Relaxed structures from a DFT study of tmeda adsorbed on Si-terminated NiSi2(111) precovered with 15.6 Ni per nm²

They can include metastable forms and reference structures, such as a clean host or a free molecule. Learned potentials proposed many of the starting structures, and made any amorphous part.

A slab (C6H16N2Ni54Si72), relaxed in rev-vdW-DF2 with the first 54 atoms held:
150
Lattice="11.5344 0 0 -5.7672 9.9891 0 0 0 30" pbc="T T F"
Si 0 2.22 6
Si 3.845 2.22 6
Si 7.69 2.22 6
Si -1.922 5.55 6
Si 1.922 5.55 6
Si 5.767 5.55 6
Si -3.845 8.879 6
Si 0 8.879 6
Si 3.845 8.879 6
Ni 1.922 1.11 6.785
Ni 5.767 1.11 6.785
Ni 9.612 1.11 6.785
Ni 0 4.44 6.785
Ni 3.845 4.44 6.785
Ni 7.69 4.44 6.785
Ni -1.922 7.769 6.785
Ni 1.922 7.769 6.785
Ni 5.767 7.769 6.785
Si 0 0 7.57
Si 3.845 0 7.57
Si 7.69 0 7.57
Si -1.922 3.33 7.57
Si 1.922 3.33 7.57
Si 5.767 3.33 7.57
Si -3.845 6.659 7.57
Si 0 6.659 7.57
Si 3.845 6.659 7.57
Si 1.922 1.11 9.139
Si 5.767 1.11 9.139
Si 9.612 1.11 9.139
Si 0 4.44 9.139
Si 3.845 4.44 9.139
Si 7.69 4.44 9.139
Si -1.922 7.769 9.139
Si 1.922 7.769 9.139
Si 5.767 7.769 9.139
Ni 0 0 9.924
Ni 3.845 0 9.924
Ni 7.69 0 9.924
Ni -1.922 3.33 9.924
Ni 1.922 3.33 9.924
Ni 5.767 3.33 9.924
Ni -3.845 6.659 9.924
Ni 0 6.659 9.924
Ni 3.845 6.659 9.924
Si 0 2.22 10.709
Si 3.845 2.22 10.709
Si 7.69 2.22 10.709
Si -1.922 5.55 10.709
Si 1.922 5.55 10.709
Si 5.767 5.55 10.709
Si -3.845 8.879 10.709
Si 0 8.879 10.709
Si 3.845 8.879 10.709
Si -1.907 3.324 12.294
Si 1.936 3.321 12.283
Si 5.777 3.321 12.292
Si -3.831 6.656 12.286
Si 0.01 6.652 12.285
Si 3.859 6.651 12.285
Si -5.75 9.982 12.288
Si -1.913 9.982 12.282
Si 1.931 9.98 12.288
Ni 0.023 2.211 13.044
Ni 3.846 2.209 13.043
Ni 7.703 2.21 13.038
Ni 1.938 5.54 13.031
Ni 5.781 5.544 13.036
Ni -1.914 5.551 13.044
Ni -3.823 8.875 13.05
Ni 0.003 8.869 13.041
Ni 3.854 8.871 13.033
Si 5.773 1.106 13.917
Si 9.631 1.102 13.919
Si 0.011 4.439 13.915
Si 3.86 4.431 13.92
Si 7.699 4.43 13.924
Si 1.928 7.758 13.913
Si 5.78 7.766 13.915
Si 1.934 1.099 13.983
Si -1.909 7.761 13.979
Si 0.015 2.229 15.392
Si 3.848 2.216 15.393
Si 7.713 2.203 15.396
Si -1.928 5.534 15.395
Si 1.946 5.531 15.382
Si 5.788 5.548 15.392
Si -3.826 8.858 15.39
Si 0.019 8.885 15.384
Si 3.843 8.869 15.382
Ni 1.929 7.745 16.149
Ni 5.781 1.115 16.154
Ni 9.646 1.095 16.158
Ni 3.877 4.433 16.158
Ni 7.695 4.414 16.166
Ni 0.013 4.45 16.152
Ni 5.775 7.767 16.152
Ni 1.929 1.084 16.262
Ni -1.882 7.752 16.258
Ni 0.02 2.231 17.608
Ni 3.842 2.215 17.607
Ni 7.708 2.204 17.62
Ni -1.929 5.535 17.614
Ni 1.942 5.527 17.601
Ni 5.785 5.549 17.616
Ni -3.822 8.85 17.595
Ni 0.017 8.882 17.597
Ni 3.843 8.866 17.601
Si 0.031 0.001 18.039
Si -0.006 6.657 18.041
Si -1.923 9.973 18.078
Si -1.907 3.32 18.224
Si 1.935 3.305 18.198
Si 5.776 3.32 18.151
Si 3.859 6.647 18.173
Si -3.822 6.655 18.197
Si 1.931 9.977 18.225
Ni 5.76 1.1 18.699
Ni 9.637 1.089 18.698
Ni 3.856 4.429 18.722
Ni 7.694 4.428 18.726
Ni 0.015 4.45 18.704
Ni 1.925 7.746 18.696
Ni 5.779 7.779 18.693
Ni 1.942 1.078 18.881
Ni -1.907 7.768 18.886
H -4.124 8.861 20.704
H -1.553 9.96 20.818
H 0.31 8.448 20.887
H 11.283 0.412 20.953
N 1.807 0.941 20.954
H 0.076 2.164 20.983
H 0.013 6.693 21.027
N -1.736 7.889 20.969
H 3.689 1.896 21.279
H -2.188 5.858 21.301
C 0.404 1.191 21.369
H 2.273 2.956 21.351
H -3.599 6.93 21.375
C -0.32 7.684 21.363
C -2.115 9.251 21.447
C -3.614 9.545 21.402
C 2.651 1.961 21.623
C -2.539 6.84 21.643
H -4.047 9.393 22.411
H 0.33 1.178 22.475
H -0.221 7.753 22.464
H -1.748 9.365 22.488
H 2.604 1.84 22.723
H -2.422 6.913 22.742

A slab (C6H16N2Ni54Si72), relaxed in rev-vdW-DF2 with the first 54 atoms held:
150
Lattice="11.5344 0 0 -5.7672 9.9891 0 0 0 30" pbc="T T F"
Si 0 2.22 6
Si 3.845 2.22 6
Si 7.69 2.22 6
Si -1.922 5.55 6
Si 1.922 5.55 6
Si 5.767 5.55 6
Si -3.845 8.879 6
Si 0 8.879 6
Si 3.845 8.879 6
Ni 1.922 1.11 6.785
Ni 5.767 1.11 6.785
Ni 9.612 1.11 6.785
Ni 0 4.44 6.785
Ni 3.845 4.44 6.785
Ni 7.69 4.44 6.785
Ni -1.922 7.769 6.785
Ni 1.922 7.769 6.785
Ni 5.767 7.769 6.785
Si 0 0 7.57
Si 3.845 0 7.57
Si 7.69 0 7.57
Si -1.922 3.33 7.57
Si 1.922 3.33 7.57
Si 5.767 3.33 7.57
Si -3.845 6.659 7.57
Si 0 6.659 7.57
Si 3.845 6.659 7.57
Si 1.922 1.11 9.139
Si 5.767 1.11 9.139
Si 9.612 1.11 9.139
Si 0 4.44 9.139
Si 3.845 4.44 9.139
Si 7.69 4.44 9.139
Si -1.922 7.769 9.139
Si 1.922 7.769 9.139
Si 5.767 7.769 9.139
Ni 0 0 9.924
Ni 3.845 0 9.924
Ni 7.69 0 9.924
Ni -1.922 3.33 9.924
Ni 1.922 3.33 9.924
Ni 5.767 3.33 9.924
Ni -3.845 6.659 9.924
Ni 0 6.659 9.924
Ni 3.845 6.659 9.924
Si 0 2.22 10.709
Si 3.845 2.22 10.709
Si 7.69 2.22 10.709
Si -1.922 5.55 10.709
Si 1.922 5.55 10.709
Si 5.767 5.55 10.709
Si -3.845 8.879 10.709
Si 0 8.879 10.709
Si 3.845 8.879 10.709
Si -1.911 3.323 12.286
Si 1.936 3.326 12.288
Si 5.78 3.324 12.291
Si -3.834 6.652 12.283
Si 0.013 6.654 12.285
Si 3.858 6.653 12.281
Si -5.757 9.978 12.288
Si -1.909 9.978 12.294
Si 1.937 9.979 12.285
Ni 0.015 2.217 13.033
Ni 3.853 2.212 13.037
Ni 7.704 2.21 13.036
Ni -1.915 5.542 13.033
Ni 1.936 5.55 13.041
Ni 5.782 5.553 13.043
Ni -3.839 8.863 13.044
Ni 0.023 8.871 13.045
Ni 3.854 8.863 13.047
Si 1.931 1.095 13.919
Si 5.778 1.107 13.925
Si 9.628 1.102 13.913
Si 0.007 4.441 13.914
Si 3.861 4.436 13.916
Si 7.698 4.43 13.922
Si -1.904 7.762 13.918
Si 1.93 7.758 13.979
Si 5.774 7.765 13.978
Si 0.025 2.227 15.38
Si 3.841 2.207 15.394
Si 7.708 2.198 15.392
Si -1.927 5.545 15.387
Si 1.94 5.522 15.383
Si 5.791 5.551 15.392
Si -3.82 8.854 15.393
Si 0.021 8.892 15.4
Si 3.833 8.874 15.381
Ni 9.651 1.106 16.149
Ni 0.002 4.445 16.149
Ni 1.927 1.079 16.158
Ni 5.776 1.12 16.167
Ni 3.88 4.425 16.152
Ni 7.703 4.41 16.16
Ni -1.879 7.76 16.156
Ni 1.92 7.731 16.259
Ni 5.767 7.78 16.255
Ni 0.017 2.233 17.599
Ni 3.839 2.205 17.618
Ni 7.705 2.198 17.617
Ni -1.932 5.55 17.608
Ni 1.939 5.53 17.595
Ni 5.791 5.558 17.606
Ni -3.827 8.845 17.611
Ni 0.03 8.887 17.623
Ni 3.822 8.881 17.578
Si 5.777 9.963 18.011
Si 5.78 3.323 18.126
Si 0.037 6.666 18.071
Si 3.854 6.665 18.077
Si -1.914 3.329 18.161
Si 1.932 3.323 18.235
Si 7.677 6.66 18.235
Si -1.913 9.974 18.212
Si 1.934 9.971 18.25
Ni 1.909 1.089 18.703
Ni 5.774 1.112 18.726
Ni 9.643 1.101 18.687
Ni 3.867 4.442 18.688
Ni 7.694 4.43 18.725
Ni 0 4.454 18.701
Ni -1.9 7.748 18.702
Ni 1.977 7.756 18.91
Ni 5.719 7.773 18.872
H 4.092 9.501 20.476
H 1.121 5.586 20.805
H 2.882 5.585 20.891
H -0.154 7.489 20.94
N 5.512 7.996 20.931
H -4.836 9.764 20.926
N 1.971 7.517 20.995
H -3.916 8.245 21.028
H 0.559 9.097 21.211
H 4.74 6.043 21.257
C 1.981 6.062 21.298
C 4.312 8.82 21.319
H 6.5 6.189 21.352
C -4.823 8.759 21.373
C 0.648 8.031 21.459
C 5.555 6.683 21.611
C 3.012 8.214 21.847
H 4.631 9.456 22.168
H 2.507 9.103 22.254
H 1.921 5.897 22.391
H -4.815 8.845 22.477
H 0.543 7.884 22.552
H 5.496 6.801 22.711
H 3.218 7.561 22.713
